First-principles data

Formula	Symmetry	System	Theory	Remark	Result
Li2TlAsS4	I-42m	+1% equibiaxial strain in (100)	DD-r²SCANH	-	calculated VBM–CBM gap 2.76 eV
β-tellurium dioxide	-	pressurized to 8 GPa	r²SCAN+D3(BJ)	doubtful: it relaxed to a cell whose proportions differ from the given one's by over 8%	CBM effective mass 0.43 m₀